Computed values

* Li2TcGaH6 (Cm): r2SCAN meta-GGA nearest neighbours (Tc–H) 1.66 Å, nearest neighbours (Li–H) 1.84 Å, nearest neighbours (Ga–H) 1.96 Å
* LaCu3Ga2 (Cmmm): r2SCAN meta-GGA interband ε2 (3 eV) 11, interband ε2 (5 eV) 9.7
* BaSr3S4 (P4/mmm): r2SCAN+rVV10 formation energy -2.5 eV/atom
* Zr8Sn2Sb (C2/m): r2SCAN meta-GGA plasma frequency 2.51 eV, rms Fermi velocity 2.42 ×10⁵ m/s, resistivity times mean free path 21.2 ×10⁻¹⁶ Ω m², lowest plasma frequency 2.08 eV, highest plasma frequency 2.72 eV, resistivity times mean free path along best axis 17.7 ×10⁻¹⁶ Ω m²
* C24H20N2O10Pb2 (P-1): r2SCAN+rVV10 elastic constant (C45) -1.3 GPa, elastic constant (C46) -1.4 GPa, elastic constant (C56) 2.2 GPa
* AgPu2F8 (C2/m): r2SCAN meta-GGA magnetic moment 0.8 μB/atom
* Tl2CS3 (C2/c): r2SCAN+rVV10 shifted to the HSE06 gap refractive index at long wavelengths 2.71, electronic permittivity 7.33, refractive index at 589 nm 3.11, birefringence at long wavelengths 0.364, birefringence at 589 nm 0.584, onset of direct absorption at 1 per μm 2.42 eV
* Y6GeSb3Se2 (C2/m): r2SCAN+rVV10 volume 27 Å³/atom